Calculated properties

| crystal | space group | theory | remark | result |
|---|---|---|---|---|
| monoclinic Pd₈MnTe₂ | C2/m | r2SCAN meta-GGA | with most of the surface rearranged | weighted surface energy of the Wulff shape 0.97 J m-2; fractional area of the dominant set of symmetry-equivalent faces on the Wulff polyhedron 22.5 %; degree of flatness of the equilibrium particle shape 1.15; elongation of the Wulff shape 1.04; equilibrium morphology sphericity 0.93; nanoparticle formation energy (size 5 nm) -0.166 eV/atom |
| Tl2MoF5 | Pnma | r2SCAN+U | - | weighted surface energy of the Wulff shape 0.29 J m-2; fractional area of the dominant set of symmetry-equivalent faces on the Wulff polyhedron 31 %; degree of flatness of the equilibrium particle shape 1.187; elongation of the Wulff shape 1.47; equilibrium morphology sphericity 0.90; nanoparticle formation energy (size 5 nm) -2.361 eV/atom |
| rhombohedral Zr₂C (dizirconium carbide) | R-3m | r2SCAN meta-GGA | - | weighted surface energy of the Wulff shape 1.87 J m-2; degree of flatness of the equilibrium particle shape 1.32; elongation of the Wulff shape 1; nanoparticle formation energy (size 5 nm) -0.443 eV/atom |
| Ti8W2Ir | C2/m | GGA-PBEsol | - | weighted surface energy of the Wulff shape 2.31 J m-2; fractional area of the dominant set of symmetry-equivalent faces on the Wulff polyhedron 17.5 %; degree of flatness of the equilibrium particle shape 1.01; elongation of the Wulff shape 1.01; equilibrium morphology sphericity 0.96; nanoparticle formation energy (size 5 nm) 0.071 eV/atom |
| orthorhombic TaHfN₃ | Pnma | r2SCAN meta-GGA | with most of the surface rearranged | weighted surface energy of the Wulff shape 1.092 J m-2; fractional area of the dominant set of symmetry-equivalent faces on the Wulff polyhedron 78 %; degree of flatness of the equilibrium particle shape 1.06; elongation of the Wulff shape 2.22; equilibrium morphology sphericity 0.79; nanoparticle formation energy (size 5 nm) -1.358 eV/atom |
| tetragonal MgTbSb | P4/nmm | r2SCAN+rVV10 | - | weighted surface energy of the Wulff shape 0.74 J m-2; fractional area of the dominant set of symmetry-equivalent faces on the Wulff polyhedron 74 %; degree of flatness of the equilibrium particle shape 1.19; elongation of the Wulff shape 1; equilibrium morphology sphericity 0.87; nanoparticle formation energy (size 5 nm) -0.628 eV/atom |
| rhombohedral AlNi₄Sc₃ | R-3m | r2SCAN meta-GGA | - | weighted surface energy of the Wulff shape 1.501 J m-2; degree of flatness of the equilibrium particle shape 1.05; elongation of the Wulff shape 1; nanoparticle formation energy (size 5 nm) -0.339 eV/atom |
| orthorhombic RuCuO₄ | Cmmm | r2SCAN meta-GGA | with most of the surface rearranged | weighted surface energy of the Wulff shape 0.68 J m-2; fractional area of the dominant set of symmetry-equivalent faces on the Wulff polyhedron 66.9 %; degree of flatness of the equilibrium particle shape 1.27; elongation of the Wulff shape 1.09; equilibrium morphology sphericity 0.88; nanoparticle formation energy (size 5 nm) -0.800 eV/atom |
| monoclinic Rh₃NiY₄ | Pm | r2SCAN meta-GGA | - | weighted surface energy of the Wulff shape 1.19 J m-2; fractional area of the dominant set of symmetry-equivalent faces on the Wulff polyhedron 29 %; degree of flatness of the equilibrium particle shape 1.136; elongation of the Wulff shape 1.07; equilibrium morphology sphericity 0.90; nanoparticle formation energy (size 5 nm) -0.509 eV/atom |
| orthorhombic GaFeMn₄ | Immm | r2SCAN+rVV10 | - | weighted surface energy of the Wulff shape 2.028 J m-2; fractional area of the dominant set of symmetry-equivalent faces on the Wulff polyhedron 39 %; degree of flatness of the equilibrium particle shape 1.09; elongation of the Wulff shape 1.02; equilibrium morphology sphericity 0.95; nanoparticle formation energy (size 5 nm) 0.120 eV/atom |
| Fe8Co2Ge | P-1 | r2SCAN meta-GGA | - | weighted surface energy of the Wulff shape 2.376 J m-2; degree of flatness of the equilibrium particle shape 1.03; elongation of the Wulff shape 1.02; equilibrium morphology sphericity 0.96; nanoparticle formation energy (size 5 nm) 0.117 eV/atom |